When MoCl5 adsorbed on Si-terminated hexagonal MoSi2(10-11) is calculated with detailed balance with unit sticking on rev-vdW-DF2 (remark: this method missed its lab check on binding energies; the surface itself rearranges), the common logarithm of the desorption rate coefficient k_des in s⁻¹ at 200 °C is -12.7, the common logarithm of the desorption rate coefficient k_des in s⁻¹ at 300 °C is -7.2 and the common logarithm of the desorption rate coefficient k_des in s⁻¹ at 400 °C is -3.4.
When the gas-phase oxidative addition Ir(MeCp) + CH3OH → IrH(CH3O)(MeCp) is calculated with ωB97X-D3(BJ), the S(TS) − S(separated reactants) at 298 K and 1 bar on the singlet spin surface is -179.2 J/(mol K) and the ΔZPE‡ (singlet, relative to separated reactants) is -4.8 kJ mol⁻¹.